First-principles data

4H-silicon carbide (P6_3mc, No. 186), B_{C}–V_{C} center, 4H polytype, charge +1, on the C site with 4 Si at 1.89 Å by DFT (r2SCAN) (remark: such values missed their lab check; the frozen core may make Si's shifts 10 to 20% too large) => Si 2p binding energy shift relative to defect-free bulk in the initial-state approximation (single atom 1.2 Å from the defect centre) 0.27 eV, Si 2p binding-energy shift from the defect-free crystal in the initial-state approximation (average of 2 atoms 2.5 Å from the defect center, 3rd highest shift of 3 distinct groups at that distance) -0.32 eV, silicon 2p initial-state chemical shift in binding energy, referenced to the perfect lattice, for the atom with the 2nd highest value among 3 distinct kinds lying 2.5 Å from the centre of the defect 1.01 eV, initial-state Si 2p ΔBE referenced to the defect-free host (1 atom, distance to defect center 2.5 Å, algebraic maximum over 3 nonequivalent sites at that distance) 1.12 eV, initial-state Si 2p core-level binding-energy shift relative to the perfect crystal (single atom 3.3 Å from the defect center, lower value of the 2 inequivalent sites at that distance) -0.16 eV, initial-state ΔEB(Si 2p) w.r.t. perfect crystal (one atom at r = 3.3 Å from defect center, higher-valued of 2 site types at this r) 0.95 eV
disilicon dinitride oxide (Cmc2_1, No. 36), F_{O} center, charge -1 by DFT (r2SCAN) (remark: such values missed their lab check; the frozen core may make Si's shifts 10 to 20% too large) => Si 2p binding energy shift relative to defect-free bulk in the initial-state approximation (single atom 1.3 Å from the defect centre) -0.68 eV, Si 2p binding energy shift relative to defect-free bulk in the initial-state approximation (single atom 1.8 Å from the defect centre) -0.94 eV, Si 2p binding energy shift relative to defect-free bulk in the initial-state approximation (single atom 3.2 Å from the defect centre) -0.65 eV, Si 2p binding energy shift relative to defect-free bulk in the initial-state approximation (single atom 3.5 Å from the defect centre) -0.59 eV, Si 2p binding energy shift relative to defect-free bulk in the initial-state approximation (single atom 3.8 Å from the defect centre) -0.74 eV, initial-state Si 2p core-level binding-energy shift relative to the perfect crystal (single atom 3.9 Å from the defect center, lower value of the 2 inequivalent sites at that distance) -0.81 eV
α-quartz silicon dioxide, N_{i} center, charge +1 by DFT (r2SCAN) (remark: such values missed their lab check; the frozen core may make Si's shifts 10 to 20% too large) => initial-state Si 2p core-level binding-energy shift relative to the perfect crystal (single atom 2.2 Å from the defect center, lower value of the 2 inequivalent sites at that distance) 1.46 eV, initial-state ΔEB(Si 2p) w.r.t. perfect crystal (one atom at r = 2.2 Å from defect center, higher-valued of 2 site types at this r) 1.52 eV, Si 2p binding energy shift relative to defect-free bulk in the initial-state approximation (single atom 3.3 Å from the defect centre) 0.76 eV, Si 2p binding energy shift relative to defect-free bulk in the initial-state approximation (single atom 3.6 Å from the defect centre) 0.71 eV
diamond cubic silicon, Bi_{Si}–Sn_{Si} center, charge +1 by DFT (r2SCAN) (remark: such values missed their lab check; one k-point can split like atoms by about 0.3 eV; the frozen core may make Si's shifts 10 to 20% too large) => mean initial-state Si 2p binding energy shift of 3 atoms at 3.1 Å from the defect centre, relative to the pristine crystal 0.23 eV, mean initial-state Si 2p binding energy shift of 3 atoms at 3.3 Å from the defect centre, relative to the pristine crystal 0.58 eV, mean initial-state Si 2p binding energy shift of 5 atoms at 4.1 Å from the defect centre, relative to the pristine crystal 0.33 eV, mean initial-state Si 2p binding energy shift of 3 atoms at 4.9 Å from the defect centre, relative to the pristine crystal 0.21 eV, mean initial-state Si 2p binding energy shift of 3 atoms at 5.0 Å from the defect centre, relative to the pristine crystal 0.29 eV
beta-Si3N4 (P63/m), Al on Si's site, charge -1 by DFT (r2SCAN) (remark: such values missed their lab check; the frozen core may make Si's shifts 10 to 20% too large) => mean initial-state Si 2p binding energy shift of 2 atoms at 2.9 Å from the defect centre, relative to the pristine crystal -0.74 eV, mean initial-state Si 2p binding energy shift of 4 atoms at 3.0 Å from the defect centre, relative to the pristine crystal -0.71 eV, mean initial-state Si 2p binding energy shift of 2 atoms at 3.1 Å from the defect centre, relative to the pristine crystal -0.71 eV